Computed values

lutetium titanate (Lu2Ti2O7) [C2/m], Ca-for-Lu substitution (Ca_Lu), 1 in 6 by r²SCAN → lattice parameter along the a axis 6.599 angstrom, b 9.270 angstrom, c-axis length 5.239 angstrom, average nearest-neighbor distance at the 6-coordinate dopant site 2.332 angstrom, change in average atomic volume 0.925 %